Crystal & Space group & Theory & Result \\
\hline
orthorhombic Ca$_3$Co$_8$B$_6$ & Fmmm & r²SCAN & elastic stiffness C11 337 GPa; elastic stiffness C12 93.1 GPa; elastic stiffness C13 110 GPa; elastic stiffness C22 273 GPa; elastic stiffness C23 127 GPa; elastic stiffness C33 356 GPa \\
orthorhombic MgCdTeSe & I2$_1$2$_1$2$_1$ & r²SCAN+rVV10 & elastic stiffness C44 20.3 GPa; elastic stiffness C55 20.4 GPa; elastic stiffness C66 21.2 GPa \\
monoclinic MnPa$_2$SeS$_4$ & C2/m & HSE06 & theoretical minimum direct band gap 0.71 eV \\
tetragonal MnSb$_2$O$_4$ & P4$_2$/mbc & r²SCAN+U & per-atom electron population of the occupied O(2p) states 5.1; occupied O 2p band center relative to the valence band maximum -4.29 eV \\